Computed values

crystal; space group; case; method; remark; result
ScAgAs2; P4/nmm; -; r2SCAN meta-GGA; -; calculated band gap 0.0 eV
BaIr4Sr3Ta4; I4mm; -; DFT (PBEsol); -; "density of states within about 0.4 eV of the Fermi level 0.788 states/eV per atom; energy of mixing from SrTaIr and BaTaIr in the P4/nmm structure 3.706 meV/atom"
Pb4SnTe5; I4/mmm; -; MACE-MPA-0 (machine-learned potential); -; lowest optical phonon at the zone centre (negative if imaginary) -40.91 cm⁻¹
BaSrZnP2; Cmc21; (010) surface, 8.3 Å film; r2SCAN meta-GGA; -; calculated band gap 0.9 eV
Zr2PtS6; P-3m1; V substituting for Pt, 1 in 4; HSE06+D3(BJ); doubtful; calculated widest gap near the Fermi level 0.944 eV
Al3HfIr4; P4/mmm; -; HSE06 hybrid DFT; -; density of states within about 0.4 eV of the Fermi level 0.231 states/eV per atom
ScZrRh2; Fm-3m; (110) surface, 6.8 Å film; HSE06 hybrid DFT; -; work function 4.1 eV
Hf4Ta2Al3C3; C2/c; neutral Al-on-Ta antisite, 24-atom cell, from the pure elements; DFT (PBEsol); -; formation energy 1.9 eV